| Compound | Symmetry | Theory | Lowest optical phonon at the zone centre (negative if imaginary) [cm⁻¹] | Mean electronic relative permittivity | Long-wavelength refractive index (mean over directions) |
|---|---|---|---|---|---|
| Mo2AlNaO8 | #164 | PBEsol | 47.85 | 3.300 | 1.817 |